Calculated properties

Within DFT (r2SCAN), monoclinic AlNbO4 (C2/m) is found to have a net spin moment of 0.00 μB/atom. Within hybrid DFT (HSE06), Sr3Hf2O7 (Ccce) is found to have a calculated band gap of 5.76 eV. V_K⁰ in K₄(CO₃)₂·3H₂O (C2/c) was studied in DFT (r2SCAN), where its vacancy-induced Δμ_tot equals 0.43 Bohr magnetons. Cu2 Gd1 O4 (C2/c) was studied in DFT (r2SCAN), where its shear modulus equals 66 GPa and its Young's modulus E equals 176 GPa. Within DFT (r2SCAN), Ni6 Ti1 Zn1 (Cmmm) is found to have a shear modulus of 82 GPa and a Young's modulus E of 216 GPa. Dy1 K1 O2 (R-3m) was studied in hybrid DFT (HSE06) (remark: 4f levels left out), where its calculated band gap equals 5.53 eV. Within hybrid DFT (HSE06), Ca1 Ge1 I4 (C2/m) is found to have a calculated band gap of 3.03 eV. The (010) surface of Mo1 Sn2 Th1 (Pnma) was studied in r²SCAN+rVV10, where its E_surf equals 1.01 J m-2. Within DFT (r2SCAN), Te1 Zr7 (Fm-3m) is found to have a calculated band gap of 0.00 eV. Within r²SCAN+U, O12 V2 Y5 (P-1) is found to have a shear modulus of 78 GPa and a Young's modulus E of 200 GPa. Within DD-RSH-CAM with spin-orbit coupling, olivine-type cadmium orthogermanate (Pnma) is found to have a calculated Eg^dir − Eg (DD-RSH-CAM) of 0.00 eV. Within DFT (r2SCAN), PbZrO4 (P21212) is found to have a volumetric mass density of 7.84 g cm⁻³, a signed distance to the hull of all other phases (positive above) of 34 meV atom⁻¹ and an E_coh of 5.60 eV per atom. The (116) surface of As3 Rh3 Sr2 (Immm) was studied in DFT (r2SCAN), where its E_surf equals 0.87 J m-2. Within r²SCAN+rVV10, Ag3 Li1 Pd1 (I4mm) is found to have a volumetric mass density of 9.43 g cm⁻³, a signed distance to the hull of all other phases (positive above) of 39 meV atom⁻¹, an E_coh of 3.23 eV per atom and a density of states at the Fermi level of 0.25 per eV per atom. When As2 Ga2 Sr1 (P2/m) is measured, the density is 5.175 g/cm³ (monoclinic, 200 K, X-ray density). Within hybrid DFT (HSE06), As2 Ga2 Sr1 (P2/m) is found to have a calculated minimum direct band gap of 0.83 eV, a calculated electronic band gap Eg with SOC included of 0.82 eV, a volumetric mass density of 5.11 g cm⁻³ and a signed distance to the hull of all other phases (positive above) of -19 meV atom⁻¹. The (100) surface of Nd2CuSn6 (Cmmm) was studied in DFT (r2SCAN), where its work function φ equals 3.99 eV.